r2SCAN-D4/SMD//B3LYP-D4 predicts that the aqueous cleavage of the Si-N bond of Si(NH2)3-NH2 (a cluster model of silicon nitride) by HF2⁻ (1 further explicit water, etchant at 1 mol/L, associative path) (remark: this method missed its lab check; with so few waters the barrier may be far off; ωB97M-V's Si-N barriers are far below those from measured etch rates) has a ΔG‡(25 °C, largest rise from reactants or any earlier minimum) of 51.6 kJ mol⁻¹ and a log10(k$_{Eyring}$/s⁻¹) per bond at 25 °C with 1 mol/L etchant of 3.7.

LC-ωPBE-D3(BJ)/SMD//B3LYP-D4 predicts that H$_2$PO$_4$⁻-induced Si–O bond scission in Si(CH$_3$)$_2$(OH)–OSiH$_3$ (low-k OSG cluster model) in aqueous solution (3 added explicit waters, c(etchant) = 1 mol/L, along the associative path) (remark: this method missed its lab check) has a ΔG‡(25 °C, largest rise from reactants or any earlier minimum) of 98.2 kJ mol⁻¹ and a log10(k$_{Eyring}$/s⁻¹) per bond at 25 °C with 1 mol/L etchant of -4.4.

ωB97M-V/SMD//B3LYP-D4 predicts that hydrolysis of the Ti–O bond in the TiO$_2$ cluster model Ti(OH)$_3$-OTi(OH)$_3$ by H2O in aqueous solution (+2 explicit H2O, pure H2O, hydrolysis) (remark: this method missed its lab check; the metal has fewer neighbors than in many solids, so may react far more easily than its film; the metal may hold too few waters; ωB97M-V's barriers on metals are below measured ones; forms with a further bridge, which can be much lower, were left out) has a ΔG‡(25 °C, largest rise from reactants or any earlier minimum) of 40.9 kJ mol⁻¹ and a log₁₀(k$_{TST}$/s⁻¹) per bond (pure H₂O, 25 °C) of 5.6.

DLPNO-CCSD(T)/CBS//B3LYP-D4 plus ωB97M-V/SMD solvation predicts that the aqueous cleavage of the Si-O bond of Si(OH)2F-OH by two HF (associative route in 1 M pre-associated etchant with 3 extra explicit solvent waters, an alternative to the lowest-lying route located) (remark: this method missed its lab check) has a ΔG‡(25 °C, largest rise from reactants or any earlier minimum) of 55.2 kJ mol⁻¹.

PBE0-D3(BJ)/SMD//B3LYP-D4 predicts that aqueous acid attack by H$_3$O⁺ on cluster-modeled Ga$_2$O$_3$ (Ga(OH)F(H$_2$O)-OGa(OH)$_2$(H$_2$O)) with hydrolytic Ga-O bond rupture (reactants plus 3 explicit H2O, etchant conc. 1 M, hydrolysis route) (remark: this method missed its lab check; the metal has fewer neighbors than in many solids, so may react far more easily than its film; the metal may hold too few waters; ωB97M-V's barriers on metals are below measured ones; forms with a further bridge, which can be much lower, were left out) has a ΔG‡(25 °C, largest rise from reactants or any earlier minimum) of 46.3 kJ mol⁻¹ and a log10(k$_{Eyring}$/s⁻¹) per bond at 25 °C with 1 mol/L etchant of 4.7.

PBE0-D3(BJ)/SMD//B3LYP-D4 gives the aqueous cleavage of the Ge-Ge bond of GeH2(GeH3)-GeH3 (a cluster model of germanium) by water (1 further explicit water, in pure water, direct path with no adduct) (remark: this method missed its lab check; a lower path may exist; ωB97M-V's barriers for Ge and SiGe are far above those from measured etch rates) a ΔG‡(25 °C, largest rise from reactants or any earlier minimum) of 186.7 kJ mol⁻¹ and a log₁₀(k$_{TST}$/s⁻¹) per bond (pure H₂O, 25 °C) of -19.9.

PBE0-D3(BJ)/SMD//B3LYP-D4 gives HF-induced Si–Si bond scission in the silicon model cluster SiF$_3$–SiH$_2$F in the aqueous phase (3 added explicit waters, c(etchant) = 1 mol/L, along the associative path) (remark: this method missed its lab check) a Gibbs energy of activation at 25 °C taken as the largest increase from the reactants or any preceding minimum on or off the reaction path of 106.1 kJ mol⁻¹ and a log10(k$_{Eyring}$/s⁻¹) per bond at 25 °C with 1 mol/L etchant of -5.8.

ωB97M-V/C-PCM//B3LYP-D4 predicts that the aqueous oxidation of the Si-Si bond of SiH(OSiH3)(SiH3)-SiH3 (a cluster model of silicon's native oxide) by H2SO5 (3 extra waters included explicitly, relative to the preassociated etchant at 1 M, multistep oxidation path) (remark: this method missed its lab check) has a ΔG‡(25 °C, largest rise from reactants or any earlier minimum) of 108.8 kJ mol⁻¹ and a log10 of the reaction rate per bond in 1/s from the Eyring equation at 25 °C with the preassociated etchant complex at 1 M of -6.3.

LC-ωPBE-D3(BJ)/SMD//B3LYP-D4 gives the aqueous oxidation of the Si-Si bond of Si(SiH3)F2-SiH3 (a cluster model of silicon) by H2O2 (1 further explicit water, etchant at 1 mol/L, an alternative to the lowest path found, one-step oxidation) (remark: this method missed its lab check) a ΔG‡(25 °C, largest rise from reactants or any earlier minimum) of 133.1 kJ mol⁻¹.

LC-ωPBE-D3(BJ)/SMD//B3LYP-D4 gives the WO$_2$(OH)-NHWO$_2$OH + HF$_2$⁻ reaction in water (W–N cleavage, cluster model of an oxidized W nitride surface) (3 additional explicit waters, etchant concentration 1 mol L⁻¹, via initial coordination of the entering ligand to the metal, not the lowest route located) (remark: this method missed its lab check; the metal has fewer neighbors than in many solids, so may react far more easily than its film; the metal may hold too few waters; ωB97M-V's barriers on metals are below measured ones; forms with a further bridge, which can be much lower, were left out) a ΔG‡(25 °C, largest rise from reactants or any earlier minimum) of 38.8 kJ mol⁻¹.

ωB97M-V/C-PCM//B3LYP-D4 gives the cleavage of the Si–N bond of the silicon nitride cluster model Si(NH$_2$)$_3$-NH$_2$ by H$_3$PO$_4$ in aqueous solution (2 added explicit waters, c(etchant) = 1 mol/L, along the associative path) (remark: this method missed its lab check; ωB97M-V's Si-N barriers are far below those from measured etch rates) a ΔG‡(25 °C, largest rise from reactants or any earlier minimum) of 42.9 kJ mol⁻¹ and a log10(k$_{Eyring}$/s⁻¹) per bond at 25 °C with 1 mol/L etchant of 5.3.

r2SCAN-D4/SMD//B3LYP-D4 gives the aqueous oxidation of the Si-H bond of Si(OH)-H on an edge of a ten-atom cage cut from silicon and capped with H, as on a (100) face (a cluster model of silicon) by H2O2 with NH3 (3 further explicit waters, etchant at 1 mol/L, its parts already together, multistep oxidation) (remark: this method missed its lab check) a ΔG‡(25 °C, largest rise from reactants or any earlier minimum) of 39.0 kJ mol⁻¹ and a log10 of the reaction rate per bond in 1/s from the Eyring equation at 25 °C with the preassociated etchant complex at 1 M of 6.0.

PBE0-D3(BJ)/SMD//B3LYP-D4 predicts that the wet hydrolysis step breaking the Si–C bond of SiF$_3$–CH$_2$OH, a low-k film cluster model with or without prior plasma exposure (+3 explicit H2O, pure H2O, associative, not the lowest path found) (remark: this method missed its lab check) has a ΔG‡(25 °C, largest rise from reactants or any earlier minimum) of 127.9 kJ mol⁻¹.

r2SCAN-D4/SMD//B3LYP-D4 gives the aqueous cleavage of the Si-B bond of SiH2(OH)-BH3⁻ (a cluster model of boron-doped silicon) by water (helped by NH3) (3 more waters included explicitly, 1 mol dm⁻³ etchant, proceeds directly with no adduct) (remark: this method missed its lab check) a ΔG‡(25 °C, largest rise from reactants or any earlier minimum) of 120.3 kJ mol⁻¹ and a log10(k$_{Eyring}$/s⁻¹) per bond at 25 °C with 1 mol/L etchant of -8.3.

ωB97M-V/C-PCM//B3LYP-D4 gives the aqueous cleavage of the Si-Si bond of SiH-Si at a corner of a ten-atom cage cut from silicon and capped with H, as on a (111) face (a cluster model of silicon) by NH2O⁻ (3 further explicit waters, etchant at 1 mol/L, associative path) (remark: this method missed its lab check) a ΔG‡(25 °C, largest rise from reactants or any earlier minimum) of 67.5 kJ mol⁻¹ and a log10(k$_{Eyring}$/s⁻¹) per bond at 25 °C with 1 mol/L etchant of 1.0.

ωB97M-V/SMD//B3LYP-D4 predicts that the wet-etch step in which aqueous F⁻ breaks the Ge-N bond of GeF$_3$-NHGe(OH)$_3$ (a surface cluster model of surface-oxidized germanium nitride) (microsolvated by 3 extra waters, 1 mol/L etchant, associative route, not the most favorable path found) (remark: this method missed its lab check) has a ΔG‡(25 °C, largest rise from reactants or any earlier minimum) of 48.9 kJ mol⁻¹.

ωB97M-V/C-PCM//B3LYP-D4 predicts that aqueous acid attack by H$_3$O⁺ on cluster-modeled Sc$_2$O$_3$ (ScF$_2$(H$_2$O)-OSc(OH)$_2$(H$_2$O)) with hydrolytic Sc-O bond rupture (reactants plus 3 explicit H2O, etchant conc. 1 M, hydrolysis route) (remark: this method missed its lab check; the metal has fewer neighbors than in many solids, so may react far more easily than its film; the metal may hold too few waters; ωB97M-V's barriers on metals are below measured ones; forms with a further bridge, which can be much lower, were left out) has a ΔG‡(25 °C, largest rise from reactants or any earlier minimum) of 59.9 kJ mol⁻¹ and a log10(k$_{Eyring}$/s⁻¹) per bond at 25 °C with 1 mol/L etchant of 2.3.

r2SCAN-D4/SMD//B3LYP-D4 predicts that the aqueous oxidation of the SiF$_2$-Si back bond at an edge site of an H-capped Si10 cluster modelling silicon (100), by H$_2$O$_2$ with HCl (cluster + 3 explicit waters, 1 mol dm⁻³ etchant as a preassociated complex, competing non-lowest path, single-step oxidation) (remark: this method missed its lab check) has a ΔG‡(25 °C, largest rise from reactants or any earlier minimum) of 46.7 kJ mol⁻¹.

PBE0-D3(BJ)/SMD//B3LYP-D4 gives the aqueous cleavage of the Si-C bond of Si(OH)3-CH3 (a cluster model of a low-k organosilicate) by HF (4 further explicit waters, etchant at 1 mol/L, associative path) (remark: this method missed its lab check) a ΔG‡(25 °C, largest rise from reactants or any earlier minimum) of 167.0 kJ mol⁻¹ and a log10(k$_{Eyring}$/s⁻¹) per bond at 25 °C with 1 mol/L etchant of -16.5.

ωB97M-V/SMD//B3LYP-D4 predicts that the aqueous cleavage of the Si-F bond of Si(OH)3-F by acid hydrolysis with H3O⁺ (4 further explicit waters, etchant at 1 mol/L, associative path) (remark: this method missed its lab check; probably too high, as the hydronium must stay beside the bond) has a ΔG‡(25 °C, largest rise from reactants or any earlier minimum) of 90.1 kJ mol⁻¹, a log10(k$_{Eyring}$/s⁻¹) per bond at 25 °C with 1 mol/L etchant of -3.0 and a per-bond log_10(k$_{TST}$/L mol⁻¹ s⁻¹) at 25 °C in the dilute limit of -3.0.

ωB97M-V/SMD//B3LYP-D4 predicts that Si-O bond cleavage in Si(C(CH$_3$)$_3$)(OH)$_2$-OSiH$_3$ by HF in aqueous solution (low-k film or silane monolayer cluster model) (3 added explicit waters, c(etchant) = 1 mol/L, along the associative path) (remark: this method missed its lab check) has a ΔG‡(25 °C, largest rise from reactants or any earlier minimum) of 76.0 kJ mol⁻¹, a log10(k$_{Eyring}$/s⁻¹) per bond at 25 °C with 1 mol/L etchant of -0.5 and a per-bond log_10(k$_{TST}$/L mol⁻¹ s⁻¹) at 25 °C in the dilute limit of -0.5.

PBE0-D3(BJ)/SMD//B3LYP-D4 predicts that the oxidation of the Si-Si bond in the silicon cluster model Si(OH)$_3$-SiH$_2$SiH$_3$ by H$_2$O$_2$ in aqueous solution (extra explicit H2O: 3, etchant: 1 mol/L, reaction type: multistep oxidation) (remark: this method missed its lab check) has a ΔG‡(25 °C, largest rise from reactants or any earlier minimum) of 87.5 kJ mol⁻¹ and a log10(k$_{Eyring}$/s⁻¹) per bond at 25 °C with 1 mol/L etchant of -2.5.

PBE0-D3(BJ)/SMD//B3LYP-D4 predicts that the aqueous oxidation of the Si-Si bond of Si(OH)3-SiH2BH3⁻ (a cluster model of boron-doped silicon) by peracetic acid (etchant conc. 1 M, 3 added explicit waters, alternate to the lowest path located, single-step oxidation mechanism) (remark: this method missed its lab check) has a ΔG‡(25 °C, largest rise from reactants or any earlier minimum) of 86.5 kJ mol⁻¹.

r2SCAN-D4/SMD//B3LYP-D4 predicts that the aqueous cleavage of the Sn-O bond of Sn(OH)3-OZn(OH)(H2O)2 (a cluster model of an oxide of In, Ga, Zn or Sn, such as IGZO or ITO) by oxalic acid (3 additional explicit waters, etchant concentration 1 mol L⁻¹, via initial coordination of the entering ligand to the metal, not the lowest route located) (remark: this method missed its lab check; the metal has fewer neighbors than in many solids, so may react far more easily than its film; the metal may hold too few waters; ωB97M-V's barriers on metals are below measured ones; forms with a further bridge, which can be much lower, were left out) has a ΔG‡(25 °C, largest rise from reactants or any earlier minimum) of 44.6 kJ mol⁻¹.

PBE0-D3(BJ)/SMD//B3LYP-D4 gives the aqueous cleavage of the Si-O bond of Si(CH3)(OH)2-OSiH3 (a cluster model of a low-k organosilicate) by HF2⁻ (1 further explicit water, etchant at 1 mol/L, associative path) (remark: this method missed its lab check; with so few waters the barrier may be far off) a ΔG‡(25 °C, largest rise from reactants or any earlier minimum) of 59.2 kJ mol⁻¹ and a log10(k$_{Eyring}$/s⁻¹) per bond at 25 °C with 1 mol/L etchant of 2.4.

r2SCAN-D4/SMD//B3LYP-D4 predicts that the aqueous cleavage of the Si-O bond of Si(OH)3-OAs(OH)2 (a cluster model of arsenic-doped oxide) by HO2⁻ (keeping its O-O bond) (3 added explicit waters, c(etchant) = 1 mol/L, along the associative path) (remark: this method missed its lab check) has a ΔG‡(25 °C, largest rise from reactants or any earlier minimum) of 45.8 kJ mol⁻¹ and a log10(k$_{Eyring}$/s⁻¹) per bond at 25 °C with 1 mol/L etchant of 4.8.

PBE0-D3(BJ)/SMD//B3LYP-D4 gives the oxidation of the Ge-Ge bond in the SiGe cluster model Ge(SiH$_3$)$_2$(OH)-GeH$_3$ by aqueous H$_2$O$_2$ (microsolvated by 3 additional H2O, etchant at 1 M, multistep oxidative route, not the lowest identified) (remark: this method missed its lab check; ωB97M-V's barriers for Ge and SiGe are far above those from measured etch rates) a ΔG‡(25 °C, largest rise from reactants or any earlier minimum) of 146.6 kJ mol⁻¹.

r2SCAN-D4/SMD//B3LYP-D4 predicts that water-induced Si–Si bond scission in the Si(OH)$_3$-SiH$_2$SiH$_3$ cluster model of silicon in aqueous solution (+3 explicit H2O, pure H2O, associative, not the lowest path found) (remark: this method missed its lab check) has a ΔG‡(25 °C, largest rise from reactants or any earlier minimum) of 87.3 kJ mol⁻¹.

ωB97M-V/C-PCM//B3LYP-D4 gives Zn–O cleavage by HCl(aq) in Zn(OH)(H$_2$O)$_2$–OZn(OH)(H$_2$O)$_2$ (In, Ga, Zn or Sn oxide model cluster, e.g. for IGZO or ITO) (reactants plus 3 explicit H2O, preformed etchant complex conc. 1 M, incoming group attaches to the metal first) (remark: this method missed its lab check; the metal has fewer neighbors than in many solids, so may react far more easily than its film; the metal may hold too few waters; ωB97M-V's barriers on metals are below measured ones; forms with a further bridge, which can be much lower, were left out) a ΔG‡(25 °C, largest rise from reactants or any earlier minimum) of 42.4 kJ mol⁻¹ and a log10 of the reaction rate per bond in 1/s from the Eyring equation at 25 °C with the preassociated etchant complex at 1 M of 5.4.

DLPNO-CCSD(T)/CBS//B3LYP-D4 plus ωB97M-V/SMD solvation gives the hydrolytic cleavage of the Si-C bond in aqueous Si(OH)$_3$-CH$_3$ (a cluster representing a low-k OSG dielectric) (direct path (no adduct), 1 extra explicit water, pure water) (remark: this method missed its lab check) a ΔG‡(25 °C, largest rise from reactants or any earlier minimum) of 215.6 kJ mol⁻¹ and a log₁₀(k$_{TST}$/s⁻¹) per bond (pure H₂O, 25 °C) of -25.0.

r2SCAN-D4/SMD//B3LYP-D4 predicts that the aqueous cleavage of the Si-N bond of SiF2-NH in the ring SiF2NH(SiH2NH) (a cluster model of silicon nitride) by water (helped by H3PO4) (3 further explicit waters, etchant at 1 mol/L, associative path) (remark: this method missed its lab check; another path, with a much lower barrier, may be taken instead; ωB97M-V's Si-N barriers are far below those from measured etch rates) has a ΔG‡(25 °C, largest rise from reactants or any earlier minimum) of 45.4 kJ mol⁻¹ and a log10(k$_{Eyring}$/s⁻¹) per bond at 25 °C with 1 mol/L etchant of 4.8.

ωB97M-V/C-PCM//B3LYP-D4 predicts that the aqueous cleavage of the Si-P bond of SiH2(OH)-PH2 (a cluster model of phosphorus-doped silicon) by acid hydrolysis with H3O⁺ (3 further explicit waters, etchant at 1 mol/L, direct path with no adduct) (remark: this method missed its lab check; probably too high, as the hydronium must stay beside the bond) has a ΔG‡(25 °C, largest rise from reactants or any earlier minimum) of 73.6 kJ mol⁻¹ and a log10(k$_{Eyring}$/s⁻¹) per bond at 25 °C with 1 mol/L etchant of -0.1.